Computed values

We ran GGA-PBEsol on a nanosheet of VSnSe3S and found that its average nearest-neighbour interatomic distance is 2.444 angstrom, its vertical height h between the lowest and highest atoms is 3.085 angstrom, its a-axis length is 3.446 angstrom, its unit cell dimension b is 6.535 angstrom, its average distance between Se and its 3 nearest neighbours is 2.601 angstrom and its average distance between S and its 3 nearest neighbours is 2.487 angstrom. When a HfTi5N6(100) slab [No. 12] (4.5 Å thick film) is calculated with MACE-MPA-0 (machine-learned potential), the specific surface energy is 2.73 J m⁻². We ran r²SCAN+SOC on In substituting for Au (next to 6 Ga and 3 Zn) in AuZnGa [P31m] (1 in 9) (remark: doubtful: it includes the strain energy of another functional's geometry) and found that its substitution energy E_sub is 1.43 eV. We ran GGA-PBEsol on TaInSe2 [No. 187] and found that its atomic volume is 23.0 Å³ per atom. We ran GGA-PBE on Ca2WMoO8 [No. 82] and found that its atomic volume is 13.5 Å³ per atom. When a slab cut parallel to the (101) plane of germanium dioxide (around 7 angstroms thick, outermost oxygen swapped out for sulfur) is calculated with HSE, the calculated energy gap is 2.07 eV. We ran GGA-PBEsol on Si-site B (B_Si) in stannite Cu2HgSiTe4 [No. 121] (1/4 substitution) and found that its substitution energy E_sub is 1.01 eV. We ran PBE0 on a neutral N vacancy (V_N) (5-fold site) in NaSi2N3 [No. 8] (36 atoms/cell) (remark: doubtful) and found that its calculated largest energy gap near the Fermi level is 2.426 eV. When a Cd5STe4(11-20) slab [No. 160] (6.9 Å thick film) is calculated with r²SCAN, the electron affinity is 3.81 eV. We ran PET-MAD-S 1.6 (machine-learned potential) on Sn-site Sb (Sb_Sn) (site 2 of 2) in tin carbide [No. 186] (1/16 substitution) and found that its substitution energy E_sub is 0.29 eV. When C substituting for N (next to 3 Al and 3 In) in ScInAl2N4 [R3m] (1 in 16) is calculated with B3LYP, the calculated largest energy gap near the Fermi level is 1.577 eV, the calculated E_LUMO − E_HOMO is 0.000 eV, the total magnetization of the cell is 1 Bohr magnetons and the maximum site-projected spin moment is 0.306 Bohr magnetons. When Ge-site In (In_Ge) in zirconium germanate [No. 125] (1/4 substitution) is calculated with GGA-PBEsol, the calculated largest energy gap near the Fermi level is 3.484 eV and the calculated E_LUMO − E_HOMO is 0.000 eV. When the (100) surface of Ti2SeS [Imm2] (9.9 Å film) is calculated with rev-vdW-DF2, the DOS within ~0.2 eV of EF is 0.749 states/eV per atom. We ran r²SCAN+rVV10 on HfZrSn4S8Se4 [No. 8] (remark: doubtful: it includes the strain energy of another functional's geometry) and found that its formation enthalpy is -0.94 eV per atom. When a neutral Hg vacancy (V_Hg) (site 1 of 3) in CdHg3Zn2Te6 [No. 156] (36 atoms/cell) is calculated with optB86b-vdW, the calculated E_LUMO − E_HOMO is 0.000 eV. We ran PET-OMat-S (machine-learned potential) on a TiNbSi2(100) slab [No. 71] (5.4 Å thick film) and found that its specific surface energy is 1.86 J m⁻². We ran r²SCAN on Mg substituting for Sc (site 3 of 3) in ScAlN2 [Cm] (1 in 6) and found that its total magnetization of the cell is 0.998 Bohr magnetons and its maximum site-projected spin moment is 0.352 Bohr magnetons. When a zirconium cobalt hydride(100) slab [No. 63] (7.1 Å thick film) is calculated with GGA-PBE, the film thickness (nucleus to nucleus) is 5.808 angstrom and the smallest interatomic separation is 1.606 angstrom. When the (001) surface of orthorhombic PtSi [Pnma] (8.9 Å film) is calculated with GGA-PBEsol, the specific surface energy is 1.73 J m⁻². When a neutral Sn vacancy (V_Sn) in NaCl-type tin arsenide (32 atoms/cell) is calculated with GGA-PBEsol, the DOS within ~0.4 eV of EF is 0.405 states/eV per atom. When a nanosheet of ZrSnS4 [No. 10] (2 monolayers) is calculated with PBE+D3(BJ) (remark: doubtful: the gap is so narrow that the bands may be inverted), the electron band mass is 0.37 m_e. We ran PBE0@PBE on Sn2PtS2Se4 [No. 8] and found that its calculated lowest direct bandgap is 2.130 eV. We ran GGA-PBE on the (010) surface of TiPdSi2 [P21/m] (3.5 Å film) and found that its DOS within ~0.2 eV of EF is 0.741 states/eV per atom. We ran MACE-MPA-0 (machine-learned potential) on α-germanium selenide [No. 62] (remark: doubtful: it includes the strain energy of another functional's geometry) and found that its formation enthalpy is -0.23 eV per atom. Measurements on it find a formation enthalpy of -50.3 kJ/mol (298.15 K).